DFT results

Mn-Cu-In-Sn compound Mn₂Cu₄InSn (#166) / r²SCAN / Mn 3d partial density of states at the Fermi level per eV per Mn atom 0.33 / Cu 3d partial density of states at the Fermi level per eV per Cu atom 0.058 / In 5s partial density of states at the Fermi level per eV per In atom 0.044 / In 5p partial density of states at the Fermi level per eV per In atom 0.30 / Sn 5s partial density of states at the Fermi level per eV per Sn atom 0.041 / Sn 5p partial density of states at the Fermi level per eV per Sn atom 0.25
VBO₄ (#2) / r²SCAN / electron occupation of the 3d subshell per vanadium atom 2.9 / vanadium 3d band centre (filled states only, valence band top at zero) -3.51 eV / electron occupation of the 2p subshell per boron atom 0.9 / boron 2p band centre (filled states only, valence band top at zero) -5.26 eV / electron occupation of the 2p subshell per oxygen atom 4.8 / oxygen 2p band centre (filled states only, valence band top at zero) -2.71 eV
Fe₂OBr₃ (#12) / r²SCAN+U+rVV10 / valence-band separation Ev1 − Ev2 within the VBM spin channel 0.20 eV
Y-Mg-Al compound YMgAl₃ (#63) / r²SCAN / minimum Al–Al interatomic distance 2.60 angstrom / nearest-neighbour Mg–Al distance 2.86 angstrom / nearest-neighbour Y–Al distance 3.12 angstrom
Fe-Pt-Al compound FePt₆Al (#123) / r²SCAN / formation enthalpy -0.5 eV atom⁻¹
C₁₀H₁₈ (#14) / r²SCAN+rVV10 / electron occupation of the 2p subshell per carbon atom 3.2 / carbon 2p band centre (filled states only, valence band top at zero) -4.03 eV / electron occupation of the 1s subshell per hydrogen atom 0.7 / hydrogen 1s band centre (filled states only, valence band top at zero) -4.50 eV
Au-Pb-Bi compound Au₂PbBi (#38) / r²SCAN / Au 5d partial density of states at the Fermi level per eV per Au atom 0.094 / Pb 6s partial density of states at the Fermi level per eV per Pb atom 0.051 / Pb 6p partial density of states at the Fermi level per eV per Pb atom 0.52 / Bi 6s partial density of states at the Fermi level per eV per Bi atom 0.027 / Bi 6p partial density of states at the Fermi level per eV per Bi atom 0.61
Ca8SnGe2 (C2/m) / r²SCAN / unscreened plasma frequency 1.69 eV / RMS Fermi velocity 2.71 ×10⁵ m/s / resistivity–mean free path product (ρλ) 51.7 ×10⁻¹⁶ Ω m² / min. plasma freq. 1.08 eV / plasma frequency along the direction where it is highest 1.98 eV / ρ × λ (best axis) 39.2 ×10⁻¹⁶ Ω m²
Sr2ZrNbO6 (P4/mmm) / r²SCAN / cell volume per atom 14 Å3/atom
Mg2SnS (R-3m) / r²SCAN / unscreened plasma frequency 5.62 eV / RMS Fermi velocity 14.5 ×10⁵ m/s / resistivity–mean free path product (ρλ) 22.6 ×10⁻¹⁶ Ω m² / min. plasma freq. 0.43 eV / plasma frequency along the direction where it is highest 6.87 eV / ρ × λ (best axis) 15.1 ×10⁻¹⁶ Ω m²
BaAg(SeO₄)₂ (#2) / r²SCAN / formation enthalpy -1.1 eV atom⁻¹
NiSiF₆ (#148) / r²SCAN+U / bulk modulus K 44 GPa